Computed values

- Mg₈Cu₂AlZn (P422, No. 89), -0.5% uniaxial deformation along [001]: DFT-PBEsol (remark: without LO-TO splitting) ω_max(Γ) 304 cm⁻¹
- LiTaO₂ (P6₃/mmc, No. 194): DFT-PBEsol static k value 14.2
- α-NbPd₃: DFT-r2SCAN unit-cell parameter a 3.901 Å, cell parameter along the c axis 8.027 Å, ρ_calc 11.21 g/cm^3, average nearest-neighbor distance ⟨dNN⟩ 2.758 Å, shortest Nb nearest-neighbour distance 2.758 Å, maximum distance from Nb to its first-shell neighbors 2.798 Å; vs experimental value: a = 3.895, c = 7.913 Å (D022)
- L12 TaRh₃: PBEsol+SOC theoretical band gap 0.00 eV